* polar orthorhombic (Pca21) HfO2 with Y on 12.5% of the cation sites and compensating vacancies on 3.12% of the O sites, with the dopants clustered on neighbouring sites, stress-free, Hf28Y4O62 cell: LDA (remark: not checked against measurements) Hill bulk modulus 230 GPa, Hill shear modulus 98 GPa